DFT results

In3PTe3(110) in Pmn2_1, #31 / DFT (r2SCAN) (remark: on (110), next to In and Te) / r2SCAN E_act for H2_ads dissociation: 0.65 eV / kinetic barrier to dissociative adsorption of H2 gas with the r2SCAN meta-GGA: 0.601 eV / r2SCAN final-state (FS) energy of H2 split into neighbouring adsorbates: 0.42 eV / DFT-r2SCAN transition-state energy for bond cleavage in H2: 0.60 eV